Relaxed structures from a DFT study of SiH3N(CH3)2 adsorbed on Si-terminated tetragonal WSi2(112) precovered with 4.0 N(CH3)2 per nm²

They can include metastable forms and reference structures, such as a clean host or a free molecule. Learned potentials proposed many of the starting structures, and made any amorphous part.

A slab (C12H39N6Si61W24), relaxed in rev-vdW-DF2 with the first 48 atoms held:
142
Lattice="12.8777 0 0 -3.2607 9.6582 0 0 0 30" pbc="T T F"
Si 3.079 3.092 6
Si 9.518 3.092 6
Si -0.154 6.311 6
Si 6.285 6.311 6
Si 3.051 9.531 6
Si 9.49 9.531 6
Si 5.51 2.3 6.67
Si 11.949 2.3 6.67
Si 2.276 5.519 6.67
Si 8.715 5.519 6.67
Si -0.957 8.739 6.67
Si 5.482 8.739 6.67
W 1.479 1.485 7.321
W 7.918 1.485 7.321
W 4.685 4.705 7.321
W 11.124 4.705 7.321
W 1.451 7.924 7.321
W 7.89 7.924 7.321
Si 3.887 0.671 7.973
Si 10.326 0.671 7.973
Si 0.654 3.89 7.973
Si 7.093 3.89 7.973
Si 3.86 7.109 7.973
Si 10.299 7.109 7.973
Si 3.085 3.098 8.643
Si 9.524 3.098 8.643
Si -0.148 6.317 8.643
Si 6.29 6.317 8.643
Si 3.057 9.537 8.643
Si 9.496 9.537 8.643
W 5.493 2.283 9.294
W 11.932 2.283 9.294
W 2.26 5.503 9.294
W 8.699 5.503 9.294
W -0.973 8.722 9.294
W 5.465 8.722 9.294
Si 1.462 1.468 9.946
Si 7.901 1.468 9.946
Si 4.668 4.688 9.946
Si 11.107 4.688 9.946
Si 1.435 7.907 9.946
Si 7.874 7.907 9.946
Si 3.893 0.676 10.616
Si 10.332 0.676 10.616
Si 0.66 3.896 10.616
Si 7.099 3.896 10.616
Si 3.866 7.115 10.616
Si 10.304 7.115 10.616
W 3.05 9.537 11.246
W 3.086 3.095 11.255
W 9.517 3.1 11.272
W -0.149 6.315 11.261
W 6.289 6.309 11.256
W 9.496 9.536 11.266
Si 5.514 2.302 11.87
Si 11.943 2.304 11.892
Si 2.283 5.511 11.879
Si 8.707 5.528 11.886
Si -0.966 8.739 11.879
Si 5.492 8.741 11.875
Si 1.462 1.46 12.769
Si 7.895 1.462 12.781
Si 4.647 4.686 12.782
Si 11.111 4.678 12.788
Si 1.427 7.899 12.759
Si 7.859 7.889 12.825
W 10.336 0.681 13.149
W 0.682 3.91 13.148
W 3.881 7.144 13.135
W 3.908 0.689 13.161
W 7.115 3.917 13.17
W 10.329 7.131 13.165
Si 3.01 9.499 13.834
Si 9.524 3.047 13.878
Si 3.019 3.064 13.873
Si -0.166 6.255 13.864
Si 6.236 6.282 13.865
Si 9.458 9.484 13.864
Si 5.515 2.362 14.339
Si -0.725 2.213 14.531
Si 8.865 5.501 14.517
Si 2.312 5.664 14.493
Si -0.8 8.688 14.506
Si 5.438 8.869 14.506
N 2.469 5.47 16.224
H 4.519 5.985 16.232
N -0.699 8.635 16.241
N 5.273 8.998 16.235
N 12.113 2.222 16.285
N 8.637 5.541 16.255
H 8.898 7.636 16.316
H 10.345 0.394 16.373
H 3.585 0.813 16.351
H 11.016 4.029 16.373
H 3.372 8.082 16.405
H 0.447 0.509 16.521
H 8.15 3.499 16.489
H 0.515 4.765 16.513
H -1.676 6.778 16.464
H 4.17 4.311 16.749
C 3.806 5.36 16.789
C 8.391 6.836 16.878
H 7.305 7.071 16.897
C 9.473 0.143 16.992
C 11.36 3.214 17.029
H 1.784 3.596 16.96
C 7.953 4.472 16.962
H 6.852 4.622 16.972
C 1.51 4.673 16.964
C 4.067 8.703 16.988
C 0.062 9.618 16.991
C -0.079 1.263 17.127
C -1.12 7.513 17.062
H 9.006 1.093 17.323
H 3.543 9.639 17.273
H 0.999 9.179 17.389
H 10.465 2.768 17.508
H -0.242 7.011 17.514
H 12.098 0.736 17.804
H 0.677 1.766 17.765
H 5.632 2.197 17.754
H -0.903 3.659 17.834
H 3.804 5.681 17.847
H 2.732 0.329 17.851
H 8.764 6.843 17.918
H -1.772 7.856 17.888
H 4.31 8.164 17.923
H 6.552 9.264 17.899
H 8.3 4.43 18.012
H 1.46 5.012 18.016
H 4.126 2.214 18.72
C 5.208 2.408 18.761
H 5.352 3.487 18.955
H 7.848 1.708 19.114
H 2.166 8.575 19.645
N 5.83 1.624 19.812
C 7.235 1.932 20.01
H 7.363 3.007 20.237
Si 5.137 0.168 20.429
H 3.656 0.347 20.451
H 7.643 1.357 20.853
H 2.423 9.611 21.801

A slab (C12H39N6Si61W24), relaxed in rev-vdW-DF2 with the first 48 atoms held:
142
Lattice="12.8777 0 0 -3.2607 9.6582 0 0 0 30" pbc="T T F"
Si 3.079 3.092 6
Si 9.518 3.092 6
Si -0.154 6.311 6
Si 6.285 6.311 6
Si 3.051 9.531 6
Si 9.49 9.531 6
Si 5.51 2.3 6.67
Si 11.949 2.3 6.67
Si 2.276 5.519 6.67
Si 8.715 5.519 6.67
Si -0.957 8.739 6.67
Si 5.482 8.739 6.67
W 1.479 1.485 7.321
W 7.918 1.485 7.321
W 4.685 4.705 7.321
W 11.124 4.705 7.321
W 1.451 7.924 7.321
W 7.89 7.924 7.321
Si 3.887 0.671 7.973
Si 10.326 0.671 7.973
Si 0.654 3.89 7.973
Si 7.093 3.89 7.973
Si 3.86 7.109 7.973
Si 10.299 7.109 7.973
Si 3.085 3.098 8.643
Si 9.524 3.098 8.643
Si -0.148 6.317 8.643
Si 6.29 6.317 8.643
Si 3.057 9.537 8.643
Si 9.496 9.537 8.643
W 5.493 2.283 9.294
W 11.932 2.283 9.294
W 2.26 5.503 9.294
W 8.699 5.503 9.294
W -0.973 8.722 9.294
W 5.465 8.722 9.294
Si 1.462 1.468 9.946
Si 7.901 1.468 9.946
Si 4.668 4.688 9.946
Si 11.107 4.688 9.946
Si 1.435 7.907 9.946
Si 7.874 7.907 9.946
Si 3.893 0.676 10.616
Si 10.332 0.676 10.616
Si 0.66 3.896 10.616
Si 7.099 3.896 10.616
Si 3.866 7.115 10.616
Si 10.304 7.115 10.616
W -0.155 6.317 11.246
W 3.083 3.091 11.256
W 9.523 3.097 11.261
W 6.29 6.317 11.265
W 3.051 9.539 11.272
W 9.496 9.534 11.256
Si 5.501 2.309 11.886
Si 11.956 2.291 11.881
Si 2.286 5.522 11.877
Si 8.707 5.52 11.877
Si -0.952 8.741 11.867
Si 5.477 8.742 11.891
Si 1.441 1.468 12.782
Si 7.905 1.46 12.784
Si 4.652 4.669 12.825
Si 11.099 4.681 12.757
Si 1.428 7.902 12.78
Si 7.872 7.898 12.771
W 10.351 0.689 13.146
W 0.675 3.925 13.138
W 3.869 7.122 13.15
W 3.908 0.698 13.168
W 7.125 3.914 13.165
W 10.319 7.128 13.16
Si -0.196 6.28 13.835
Si 9.502 3.036 13.863
Si 3.03 3.062 13.867
Si 6.25 6.267 13.864
Si 3.057 9.489 13.877
Si 9.427 9.505 13.876
Si -0.953 8.805 14.332
Si 5.662 2.282 14.513
Si 11.96 2.46 14.491
Si 8.862 5.482 14.504
Si 2.238 5.655 14.513
Si 5.68 8.655 14.53
N 12.096 2.266 16.227
H 1.306 2.601 16.218
N 8.971 5.429 16.238
N 2.058 5.782 16.239
N 5.428 2.326 16.252
H 5.599 4.431 16.296
H 10.146 7.172 16.326
N 5.645 8.657 16.285
H 7.795 0.796 16.391
H 0.221 4.744 16.38
H 3.784 6.97 16.395
H 5.006 0.27 16.493
H 10.093 1.713 16.528
H 7.882 3.636 16.468
H 6.89 6.967 16.504
H 0.814 0.972 16.767
C 0.543 2.05 16.789
C 4.759 1.24 16.948
H 3.654 1.354 16.917
C 5.116 3.616 16.856
H 4.022 3.807 16.853
H 11.274 0.452 16.972
C 11.082 1.547 16.972
C 0.883 5.377 16.988
C 9.794 6.363 16.982
C 2.953 6.613 17.02
C 4.887 9.637 17.039
C 8.449 4.36 17.07
C 6.338 7.695 17.117
H 0.307 6.265 17.317
H 10.681 5.857 17.413
H 2.419 7.496 17.426
H -0.964 8.602 17.436
H 3.999 9.182 17.52
H 9.276 3.826 17.578
H 8.764 0.423 17.844
H 0.577 2.387 17.841
H 9.221 6.811 17.816
H 5.639 7.138 17.774
H 7.073 8.202 17.776
H 5.468 3.648 17.904
H 1.171 4.809 17.893
H 7.779 4.763 17.855
H 3.365 6.051 17.882
H 5.073 1.223 18.009
H 11.063 1.894 18.023
Si -0.785 8.86 18.913
H 2.325 0.672 19.124
H 0.587 8.392 19.273
H 8.859 8.04 19.695
H 10.472 5.998 19.916
H 9.59 9.656 19.89
N -1.9 8.072 19.964
H -0.689 6.371 20.235
C 9.653 8.608 20.22
C -1.719 6.706 20.422
H 9.423 8.576 21.301
H -1.909 6.634 21.509

A slab (C12H39N6Si61W24), relaxed in rev-vdW-DF2 with the first 48 atoms held:
142
Lattice="12.8777 0 0 -3.2607 9.6582 0 0 0 30" pbc="T T F"
Si 3.079 3.092 6
Si 9.518 3.092 6
Si -0.154 6.311 6
Si 6.285 6.311 6
Si 3.051 9.531 6
Si 9.49 9.531 6
Si 5.51 2.3 6.67
Si 11.949 2.3 6.67
Si 2.276 5.519 6.67
Si 8.715 5.519 6.67
Si -0.957 8.739 6.67
Si 5.482 8.739 6.67
W 1.479 1.485 7.321
W 7.918 1.485 7.321
W 4.685 4.705 7.321
W 11.124 4.705 7.321
W 1.451 7.924 7.321
W 7.89 7.924 7.321
Si 3.887 0.671 7.973
Si 10.326 0.671 7.973
Si 0.654 3.89 7.973
Si 7.093 3.89 7.973
Si 3.86 7.109 7.973
Si 10.299 7.109 7.973
Si 3.085 3.098 8.643
Si 9.524 3.098 8.643
Si -0.148 6.317 8.643
Si 6.29 6.317 8.643
Si 3.057 9.537 8.643
Si 9.496 9.537 8.643
W 5.493 2.283 9.294
W 11.932 2.283 9.294
W 2.26 5.503 9.294
W 8.699 5.503 9.294
W -0.973 8.722 9.294
W 5.465 8.722 9.294
Si 1.462 1.468 9.946
Si 7.901 1.468 9.946
Si 4.668 4.688 9.946
Si 11.107 4.688 9.946
Si 1.435 7.907 9.946
Si 7.874 7.907 9.946
Si 3.893 0.676 10.616
Si 10.332 0.676 10.616
Si 0.66 3.896 10.616
Si 7.099 3.896 10.616
Si 3.866 7.115 10.616
Si 10.304 7.115 10.616
W 3.081 3.097 11.259
W 9.522 3.092 11.262
W -0.147 6.313 11.261
W 6.286 6.315 11.258
W 3.062 9.533 11.25
W 9.489 9.542 11.266
Si 5.497 2.309 11.893
Si 11.939 2.308 11.892
Si 2.279 5.515 11.881
Si 8.716 5.525 11.882
Si -0.959 8.743 11.887
Si 5.486 8.738 11.871
Si 7.908 1.468 12.738
Si 1.472 1.462 12.767
Si 4.66 4.664 12.803
Si 11.104 4.666 12.803
Si 1.429 7.888 12.766
Si 7.878 7.888 12.777
W 3.909 0.679 13.134
W 7.12 3.912 13.148
W 10.319 7.128 13.142
W 10.344 0.696 13.169
W 0.685 3.915 13.163
W 3.883 7.132 13.167
Si 3.019 9.474 13.831
Si 3.074 2.999 13.882
Si 9.495 3.046 13.879
Si 6.271 6.229 13.869
Si -0.181 6.256 13.862
Si 9.502 9.479 13.864
Si 5.621 8.674 14.333
Si 5.835 2.142 14.511
Si -0.688 2.21 14.516
Si 2.423 5.471 14.513
Si 8.877 5.502 14.502
Si -0.698 8.628 14.519
N 8.701 5.64 16.228
H 1.981 1.053 16.267
N 5.783 2.03 16.266
N 11.947 2.229 16.253
H -1.046 4.338 16.273
N 2.474 5.473 16.252
H 3.748 7.142 16.323
H 9.699 7.493 16.309
N -0.743 8.669 16.267
H 4.977 3.972 16.411
H 11.819 0.141 16.53
H 1.281 3.752 16.499
H 7.606 3.852 16.488
H 6.633 0.124 16.603
H -0.26 6.645 16.567
H 4.85 0.139 16.696
H 10.294 1.012 16.83
H 10.352 3.518 16.826
C 11.46 3.471 16.839
C 5.765 0.724 16.919
C 11.396 1.071 16.937
C 8.974 6.904 16.889
C 2.116 0.217 16.971
H 3.908 2.689 17.029
C 4.964 3.016 16.956
C 7.781 4.815 16.987
C 3.237 6.449 17.006
H 8.046 7.505 17.004
C 1.76 4.538 17.1
H 6.8 5.322 17.111
C -0.452 7.558 17.148
H 1.159 0.062 17.506
H 5.484 8.725 17.528
H 4.001 5.952 17.64
H 2.872 0.516 17.722
H 0.98 5.05 17.695
H 2.585 7.037 17.68
H 2.452 4.058 17.818
H -1.289 7.359 17.844
H 0.448 7.764 17.762
H -1.083 3.561 17.89
H 9.381 6.727 17.902
H 5.832 0.858 18.013
H 11.63 1.119 18.017
H 8.287 1.637 18.025
H 5.342 3.19 17.981
H 8.187 4.624 17.998
Si 5.491 8.68 19.024
C 8.594 1.785 19.07
H 9.32 2.618 19.09
H 6.499 7.701 19.53
H 4.132 8.203 19.464
N 9.201 0.581 19.611
H 7.701 2.109 19.647
C 9.72 0.754 20.957
H 10.462 1.573 20.976
H 6.959 9.495 21.297
H 8.928 1.007 21.692

A slab (C12H39N6Si61W24), relaxed in rev-vdW-DF2 with the first 48 atoms held:
142
Lattice="12.8777 0 0 -3.2607 9.6582 0 0 0 30" pbc="T T F"
Si 3.079 3.092 6
Si 9.518 3.092 6
Si -0.154 6.311 6
Si 6.285 6.311 6
Si 3.051 9.531 6
Si 9.49 9.531 6
Si 5.51 2.3 6.67
Si 11.949 2.3 6.67
Si 2.276 5.519 6.67
Si 8.715 5.519 6.67
Si -0.957 8.739 6.67
Si 5.482 8.739 6.67
W 1.479 1.485 7.321
W 7.918 1.485 7.321
W 4.685 4.705 7.321
W 11.124 4.705 7.321
W 1.451 7.924 7.321
W 7.89 7.924 7.321
Si 3.887 0.671 7.973
Si 10.326 0.671 7.973
Si 0.654 3.89 7.973
Si 7.093 3.89 7.973
Si 3.86 7.109 7.973
Si 10.299 7.109 7.973
Si 3.085 3.098 8.643
Si 9.524 3.098 8.643
Si -0.148 6.317 8.643
Si 6.29 6.317 8.643
Si 3.057 9.537 8.643
Si 9.496 9.537 8.643
W 5.493 2.283 9.294
W 11.932 2.283 9.294
W 2.26 5.503 9.294
W 8.699 5.503 9.294
W -0.973 8.722 9.294
W 5.465 8.722 9.294
Si 1.462 1.468 9.946
Si 7.901 1.468 9.946
Si 4.668 4.688 9.946
Si 11.107 4.688 9.946
Si 1.435 7.907 9.946
Si 7.874 7.907 9.946
Si 3.893 0.676 10.616
Si 10.332 0.676 10.616
Si 0.66 3.896 10.616
Si 7.099 3.896 10.616
Si 3.866 7.115 10.616
Si 10.304 7.115 10.616
W -0.155 6.317 11.247
W 3.083 3.09 11.256
W 9.523 3.096 11.261
W 6.29 6.317 11.265
W 3.051 9.538 11.272
W 9.496 9.534 11.256
Si 5.502 2.309 11.886
Si 11.955 2.291 11.88
Si 2.286 5.522 11.877
Si 8.707 5.52 11.877
Si -0.952 8.741 11.868
Si 5.477 8.742 11.891
Si 1.441 1.468 12.782
Si 7.905 1.459 12.785
Si 4.653 4.669 12.824
Si 11.099 4.681 12.758
Si 1.429 7.902 12.781
Si 7.873 7.898 12.77
W 10.352 0.689 13.147
W 0.676 3.925 13.137
W 3.87 7.121 13.15
W 3.909 0.699 13.169
W 7.125 3.914 13.164
W 10.32 7.128 13.16
Si -0.195 6.28 13.835
Si 9.504 3.035 13.863
Si 3.031 3.062 13.867
Si 6.251 6.266 13.864
Si 3.057 9.488 13.878
Si 9.428 9.504 13.875
Si -0.95 8.802 14.332
Si 5.662 2.283 14.513
Si 11.968 2.453 14.491
Si 8.864 5.478 14.502
Si 2.24 5.652 14.512
Si 5.685 8.652 14.531
N 12.108 2.259 16.226
H 1.311 2.63 16.219
N 8.974 5.425 16.236
N 2.058 5.78 16.238
N 5.43 2.33 16.252
H 5.617 4.434 16.296
H 10.129 7.182 16.325
N 5.648 8.653 16.286
H 7.801 0.794 16.389
H 0.214 4.753 16.379
H 3.791 6.957 16.395
H 5 0.277 16.496
H 10.115 1.672 16.525
H 7.902 3.621 16.467
H 6.89 6.961 16.508
H 0.848 0.991 16.763
C 0.558 2.064 16.788
H 3.658 1.367 16.935
C 5.13 3.622 16.858
H 4.037 3.821 16.858
H 11.315 0.429 16.966
C 4.763 1.248 16.955
C 11.106 1.521 16.969
C 0.875 5.39 16.983
C 9.794 6.364 16.978
C 2.955 6.611 17.018
C 4.891 9.635 17.038
C 8.473 4.345 17.067
C 6.339 7.691 17.12
H 0.3 6.286 17.295
H 10.691 5.866 17.397
H 2.424 7.5 17.415
H -0.972 8.6 17.43
H 4.001 9.181 17.518
H 9.311 3.812 17.559
H 8.767 0.421 17.844
H 0.586 2.398 17.841
H 9.224 6.799 17.821
H 5.639 7.136 17.777
H 7.076 8.197 17.778
H 5.486 3.652 17.904
H 7.811 4.736 17.864
H 1.154 4.833 17.898
H 3.359 6.052 17.886
H 5.088 1.228 18.012
H 11.081 1.863 18.021
Si -0.747 8.835 18.904
H 2.248 0.621 19.169
H 0.677 8.479 19.186
H 10.787 5.822 19.844
H 9.016 7.746 19.846
N -1.737 7.924 19.982
H -0.392 6.308 20.096
H 9.643 9.402 20.071
C 9.801 8.349 20.346
C -1.432 6.554 20.353
H -1.557 6.412 21.443
H 9.646 8.253 21.436

A slab (C12H39N6Si61W24), relaxed in rev-vdW-DF2 with the first 48 atoms held:
142
Lattice="12.8777 0 0 -3.2607 9.6582 0 0 0 30" pbc="T T F"
Si 3.079 3.092 6
Si 9.518 3.092 6
Si -0.154 6.311 6
Si 6.285 6.311 6
Si 3.051 9.531 6
Si 9.49 9.531 6
Si 5.51 2.3 6.67
Si 11.949 2.3 6.67
Si 2.276 5.519 6.67
Si 8.715 5.519 6.67
Si -0.957 8.739 6.67
Si 5.482 8.739 6.67
W 1.479 1.485 7.321
W 7.918 1.485 7.321
W 4.685 4.705 7.321
W 11.124 4.705 7.321
W 1.451 7.924 7.321
W 7.89 7.924 7.321
Si 3.887 0.671 7.973
Si 10.326 0.671 7.973
Si 0.654 3.89 7.973
Si 7.093 3.89 7.973
Si 3.86 7.109 7.973
Si 10.299 7.109 7.973
Si 3.085 3.098 8.643
Si 9.524 3.098 8.643
Si -0.148 6.317 8.643
Si 6.29 6.317 8.643
Si 3.057 9.537 8.643
Si 9.496 9.537 8.643
W 5.493 2.283 9.294
W 11.932 2.283 9.294
W 2.26 5.503 9.294
W 8.699 5.503 9.294
W -0.973 8.722 9.294
W 5.465 8.722 9.294
Si 1.462 1.468 9.946
Si 7.901 1.468 9.946
Si 4.668 4.688 9.946
Si 11.107 4.688 9.946
Si 1.435 7.907 9.946
Si 7.874 7.907 9.946
Si 3.893 0.676 10.616
Si 10.332 0.676 10.616
Si 0.66 3.896 10.616
Si 7.099 3.896 10.616
Si 3.866 7.115 10.616
Si 10.304 7.115 10.616
W 3.05 9.537 11.245
W 3.085 3.095 11.255
W 9.516 3.1 11.271
W -0.15 6.316 11.262
W 6.288 6.31 11.256
W 9.496 9.536 11.266
Si 5.514 2.302 11.868
Si 11.942 2.306 11.89
Si 2.283 5.512 11.879
Si 8.708 5.529 11.887
Si -0.965 8.738 11.881
Si 5.492 8.741 11.876
Si 1.461 1.46 12.767
Si 7.895 1.463 12.778
Si 4.646 4.687 12.782
Si 11.111 4.679 12.792
Si 1.427 7.899 12.76
Si 7.858 7.889 12.825
W 10.336 0.684 13.149
W 0.681 3.91 13.145
W 3.882 7.144 13.137
W 3.907 0.69 13.162
W 7.113 3.918 13.168
W 10.329 7.133 13.169
Si 3.009 9.498 13.831
Si 9.522 3.049 13.877
Si 3.017 3.065 13.873
Si -0.165 6.256 13.866
Si 6.237 6.283 13.865
Si 9.457 9.485 13.866
Si 5.515 2.364 14.332
Si -0.708 2.208 14.524
Si 8.858 5.5 14.518
Si 2.31 5.659 14.495
Si -0.803 8.702 14.515
Si 5.442 8.876 14.507
N 2.45 5.472 16.23
H 4.531 5.838 16.226
N 5.255 9.024 16.23
N -0.749 2.236 16.275
H 11.084 4.074 16.343
N 8.613 5.538 16.255
H 8.798 7.643 16.307
N -0.707 8.65 16.252
H 10.218 0.59 16.356
H 3.715 0.743 16.368
H 3.414 7.994 16.383
H 0.428 0.504 16.538
H 8.191 3.483 16.492
H 0.448 4.925 16.535
H -1.788 6.849 16.459
H 4.065 4.21 16.801
C 3.775 5.284 16.802
C 8.318 6.826 16.869
H 7.224 7.026 16.883
C 9.395 0.231 16.99
C 11.369 3.237 17
H 1.624 3.664 16.991
C 7.964 4.448 16.966
H 6.859 4.564 16.979
C 1.435 4.759 16.982
C 4.077 8.632 16.983
C 0.091 9.593 17.018
C -0.127 1.247 17.131
C -1.224 7.568 17.071
H 3.506 9.528 17.302
H 8.843 1.113 17.376
H 10.442 2.812 17.429
H 0.966 9.093 17.476
H -0.397 7.03 17.574
H 2.752 0.382 17.834
H 12.004 0.713 17.751
H 0.594 1.727 17.825
H -0.918 3.646 17.843
H 3.797 5.639 17.848
H 8.684 6.848 17.912
H -1.896 7.957 17.86
H 4.362 8.075 17.895
H 6.559 9.361 17.865
H 8.318 4.416 18.013
H 1.415 5.115 18.029
H 9.056 8.692 19.38
H 9.673 1.95 19.679
H 6.592 7.843 19.681
C 8.96 9.058 20.421
H -0.007 0.28 20.529
C 6.681 8.259 20.705
N 7.591 9.39 20.768
Si 10.273 1.348 20.918
H 5.675 8.553 21.037
H 9.347 8.264 21.087
H 11.431 2.2 21.316
H 7.029 7.443 21.364
H 9.199 1.367 21.956

A slab (C10H30N5Si60W24), relaxed in rev-vdW-DF2 with the first 48 atoms held:
129
Lattice="12.8777 0 0 -3.2607 9.6582 0 0 0 30" pbc="T T F"
Si 3.079 3.092 6
Si 9.518 3.092 6
Si -0.154 6.311 6
Si 6.285 6.311 6
Si 3.051 9.531 6
Si 9.49 9.531 6
Si 5.51 2.3 6.67
Si 11.949 2.3 6.67
Si 2.276 5.519 6.67
Si 8.715 5.519 6.67
Si -0.957 8.739 6.67
Si 5.482 8.739 6.67
W 1.479 1.485 7.321
W 7.918 1.485 7.321
W 4.685 4.705 7.321
W 11.124 4.705 7.321
W 1.451 7.924 7.321
W 7.89 7.924 7.321
Si 3.887 0.671 7.973
Si 10.326 0.671 7.973
Si 0.654 3.89 7.973
Si 7.093 3.89 7.973
Si 3.86 7.109 7.973
Si 10.299 7.109 7.973
Si 3.085 3.098 8.643
Si 9.524 3.098 8.643
Si -0.148 6.317 8.643
Si 6.29 6.317 8.643
Si 3.057 9.537 8.643
Si 9.496 9.537 8.643
W 5.493 2.283 9.294
W 11.932 2.283 9.294
W 2.26 5.503 9.294
W 8.699 5.503 9.294
W -0.973 8.722 9.294
W 5.465 8.722 9.294
Si 1.462 1.468 9.946
Si 7.901 1.468 9.946
Si 4.668 4.688 9.946
Si 11.107 4.688 9.946
Si 1.435 7.907 9.946
Si 7.874 7.907 9.946
Si 3.893 0.676 10.616
Si 10.332 0.676 10.616
Si 0.66 3.896 10.616
Si 7.099 3.896 10.616
Si 3.866 7.115 10.616
Si 10.304 7.115 10.616
W -0.155 6.317 11.245
W 3.083 3.09 11.256
W 9.523 3.096 11.262
W 6.29 6.316 11.266
W 3.05 9.539 11.272
W 9.497 9.534 11.254
Si 5.502 2.31 11.887
Si 11.955 2.293 11.88
Si 2.287 5.522 11.877
Si 8.707 5.519 11.88
Si -0.952 8.741 11.868
Si 5.476 8.743 11.891
Si 1.442 1.468 12.779
Si 7.905 1.46 12.79
Si 4.653 4.67 12.827
Si 11.099 4.679 12.76
Si 1.428 7.902 12.779
Si 7.873 7.898 12.768
W 10.353 0.69 13.147
W 0.677 3.925 13.137
W 3.869 7.122 13.149
W 3.908 0.699 13.169
W 7.124 3.913 13.167
W 10.32 7.128 13.161
Si -0.197 6.28 13.83
Si 9.507 3.036 13.865
Si 3.031 3.064 13.865
Si 6.252 6.265 13.865
Si 3.057 9.489 13.877
Si 9.428 9.503 13.871
Si -0.958 8.809 14.332
Si 5.653 2.285 14.518
Si 11.987 2.437 14.493
Si 8.876 5.476 14.514
Si 2.228 5.666 14.512
Si 5.691 8.648 14.529
N -0.74 2.24 16.227
H 1.332 2.651 16.22
N 8.979 5.419 16.25
N 2.04 5.804 16.237
N 5.417 2.329 16.256
H 5.64 4.428 16.302
N 5.646 8.655 16.282
H 7.835 0.818 16.368
H 0.189 4.788 16.377
H 3.769 6.986 16.391
H 10.112 7.189 16.369
H 4.967 0.281 16.499
H 10.151 1.638 16.527
H 7.926 3.602 16.456
H 6.844 6.933 16.518
H 0.903 1.008 16.777
C 0.591 2.075 16.793
C 5.144 3.625 16.867
H 4.055 3.842 16.877
H 11.36 0.405 16.97
C 4.749 1.251 16.967
H 3.645 1.381 16.971
C 11.142 1.495 16.972
C 0.855 5.419 16.982
C 9.77 6.368 17.015
C 2.935 6.637 17.015
C 4.9 9.653 17.024
C 8.49 4.322 17.066
C 6.312 7.682 17.125
H 0.289 6.317 17.303
H 2.4 7.526 17.409
H 9.333 3.79 17.549
H 10.66 5.878 17.457
H 3.994 9.219 17.491
H 8.774 0.427 17.837
H 0.609 2.419 17.842
H 9.174 6.795 17.843
H 5.596 7.151 17.784
H 7.06 8.173 17.78
H 5.509 3.647 17.91
H 7.825 4.694 17.868
H 1.131 4.856 17.894
H 3.34 6.082 17.885
H 5.094 1.222 18.017
H 11.115 1.838 18.023
